DFT results

r²SCAN run on tetragonal GaZn4Au3La2 [P-4m2, No. 115], Al replacing Zn (Al_Zn) (site 1 of 3), 1 out of 16 finished: cell length a = 4.338 Å, lattice parameter c = 10.87 Å, average nearest-neighbor distance at the 4-coordinate dopant site = 2.579 Å, lattice volume change on a per-atom basis = 0.088 %
mBEEF run on cadmium iodide (CdI2), neutral vacant Cd site (Va_Cd) in a sheet, I-rich limit, 36-atom supercell (remark: doubtful: it includes the strain energy of another functional's geometry) finished: ΔE_f = 1.63 eV
optB88-vdW run on tetragonal Au2RhY [I4/mmm, No. 139] finished: D(E) averaged from about 0.4 eV below to about 0.4 eV above E_F = 0.469 states/eV per atom
PBEsol run on Cu8Au2Ge, (100)-oriented slab, thickness: approx. 13 Å, indexing: ordered cell, substitution: Ag for outermost Au finished: theoretical band gap E_g = 0.00 eV
PBEsol run on cubic spinel zinc germanate [Fd-3m, No. 227] finished: ⟨ε_∞⟩ = 4.630, static refractive index n(0) averaged over directions = 2.152, double refraction (n_e − n_o) = 0.000 [experiment: Zn2GeO4 (hexagonal, R-3): refractive index 1.802 (at 589 nm, along c)]
AM05 run on hexagonal Zn3RhIr2Y3 [P-62m, No. 189] finished: D(E) averaged from about 0.4 eV below to about 0.4 eV above E_F = 0.499 states/eV per atom
PBEsol run on orthorhombic GaCu2AgS4 [Pmn21, No. 31], (010) surface, 12.7 Å slab finished: D(E) averaged from about 0.2 eV below to about 0.2 eV above E_F = 0.729 states/eV per atom
r²SCAN run on monoclinic ordered Sc0.5Ga0.5N [Cm, No. 8], (010) surface, 6.7 Å slab finished: E_surf = 1.48 J/m^2
r²SCAN run on LaSc3O6 [R3] finished: B_0 = 160 GPa
r²SCAN run on tetragonal Ni2RhW [P4/mmm, No. 123] finished: cell length a = 3.685 Å, lattice parameter c = 3.695 Å, ρ = 13.38 g/cm³, mean nearest-neighbor separation = 2.606 Å, avg. distance from W to its 12 NNs = 2.608 Å
r²SCAN run on orthorhombic Ni2PO5 [Fddd, No. 70], As replacing P (As_P), 1 out of 4 finished: ΔE_sub = 4.19 eV
SG4 run on trigonal Si5C [P-3m1, No. 164], B replacing C (B_C), 1 out of 6 finished: D(E) averaged from about 0.4 eV below to about 0.4 eV above E_F = 0.129 states/eV per atom
PBEsol run on B2 iron monoaluminide, Hg replacing Al (Hg_Al), x_Hg = 25% finished: D(E) averaged from about 0.4 eV below to about 0.4 eV above E_F = 1.138 states/eV per atom, spin polarization near the Fermi level = -51.87 %, net spin magnetization integrated over the cell = 3.998 Bohr magnetons, largest atomic spin magnetic moment = 1.075 Bohr magnetons
TPSS run on TiHf2S4Se2, freestanding sheet finished: theoretical width of the largest electronic gap close to E_F = 0.413 eV, theoretical energy separation between the highest filled and lowest empty states = 0.413 eV
PBEsol run on hexagonal MoHf5N6 [P-6m2, No. 187], neutral vacant Hf site (Va_Hf) (site 3 of 3), 48 atoms per supercell finished: D(E) averaged from about 0.4 eV below to about 0.4 eV above E_F = 0.350 states/eV per atom
HSE06 run on La2GaTe [R-3m], (11-20) surface, 10.8 Å film finished: D(E) averaged from about 0.2 eV below to about 0.2 eV above E_F = 0.436 states/eV per atom
r²SCAN run on Cs4RhO4 [C2/m], (010) surface, 9.9 Å film finished: electron affinity = 2.81 eV
r2SCAN+D3(BJ)-ATM run on monoclinic CdMgSeTe [Cc, No. 9] finished: electron band mass = 0.17 m₀
r2SCAN+rVV10 run on tetragonal MnTa4 [I4/m, No. 87], (110) surface, 5.1 Å slab finished: theoretical band gap E_g = 0.00 eV
HSE06 run on triclinic Ga2In4PAs5 [P1, No. 1], Sn replacing In (Sn_In) (site 1 of 4), 1 out of 12 finished: theoretical width of the largest electronic gap close to E_F = 0.457 eV, theoretical energy separation between the highest filled and lowest empty states = 0.000 eV
r²SCAN run on SrMgAg2Zn2 [P-3m1] finished: D(E) averaged from about 0.2 eV below to about 0.2 eV above E_F = 0.399 states/eV per atom
r2SCAN+rVV10 run on Ti6In2O [Fm-3m] finished: theoretical minimum direct band gap = 0.195 eV
r²SCAN run on hexagonal Zr3N2S [P63/mmc, No. 194], Se replacing S (Se_S), 1 out of 6 finished: ΔE_sub = 0.97 eV
MACE-MPA-0 (machine-learned potential) run on monoclinic Sc2Y2BBr5 [C2/m, No. 12], neutral Y antisite on the Sc site (Y_Sc), 30-atom simulation cell, with respect to the elemental phases finished: ΔE_f = -0.20 eV
WC run on rhombohedral NiCs4As2 [R-3m, No. 166] finished: largest atomic spin magnetic moment = 0.911 Bohr magnetons
HSE06 run on CmPd3 [Pm-3m] (remark: doubtful) finished: D(E) averaged from about 0.4 eV below to about 0.4 eV above E_F = 0.253 states/eV per atom
HSE06 run on orthorhombic AgScTe2O8 [Cmmm, No. 65], (010) surface, 3.6 Å slab finished: theoretical minimum direct band gap = 1.347 eV
r2SCAN+D3(BJ) run on Ga3AlSe4 [P3m1], As substituting for Se (site 5 of 8), 1 in 24 finished: ΔE_sub = 1.60 eV
r2SCAN+SOC run on tetragonal BiSnGa [I4mm, No. 107] finished: mean atomic volume = 26.2 Å³ per atom
r²SCAN run on tetragonal Sn2ScZr5 [I4/mmm, No. 139] finished: theoretical band gap E_g = 0.00 eV
HSE06 run on fcc Ir [Fm-3m], (311) surface, 3.5 Å film finished: D(E) averaged from about 0.2 eV below to about 0.2 eV above E_F = 1.016 states/eV per atom
HSE06 run on tetragonal MoTi2 [I4/mmm, No. 139] finished: D(E) averaged from about 0.2 eV below to about 0.2 eV above E_F = 1.103 states/eV per atom, avg. Fermi velocity v_F = 3.548 10⁵ m/s